Simulation summary

Q: What does r2SCAN give for Fe$_{2}$TaSc [Fm-3m, no. 225]?
A: The bulk modulus is 111 GPa.

Q: What does r2SCAN give for Pa2ZrN3 [P-3m1]?
A: The bulk modulus is 237 GPa.

Experimentally, Y2Si2O7 (γ, P21/c) has a bulk modulus of 112 GPa (ceramic).
Q: What does r2SCAN give for Y2Si2O7 [Pnma]?
A: The bulk modulus is 120 GPa.

Task: estimate the r2SCAN result for WCoRu2 [Cmcm].
Answer: bulk modulus 295 GPa

Task: estimate the r2SCAN result for LiLa2CuO2Te2 [P-4m2].
Answer: bulk modulus 65 GPa

Task: estimate the r2SCAN result for Al$_{2}$AuAgO$_{4}$ [R-3m, no. 166].
Answer: bulk modulus 184 GPa

Task: estimate the r2SCAN result for CeNi5 [P6/mmm].
Answer: bulk modulus 162 GPa

Task: estimate the r2SCAN result for IrZr$_{8}$Ni$_{3}$N$_{8}$Se$_{8}$ [R-3m, no. 166].
Answer: bulk modulus 135 GPa

Q: What does r2SCAN give for Al$_{2}$PbS$_{3}$ [P-31m, no. 162]?
A: The bulk modulus is 49 GPa.

Task: estimate the r2SCAN+rVV10 result for Bi2ZnO4 [P21/c].
Answer: bulk modulus 53 GPa

Q: What does LDA give for Al$_{2}$BeThYSi$_{3}$ [P3m1, no. 156]?
A: The bulk modulus is 102 GPa.

Task: estimate the r2SCAN result for In$_{3}$Cu$_{4}$Zr$_{4}$Ge [P-43m, no. 215].
Answer: bulk modulus 115 GPa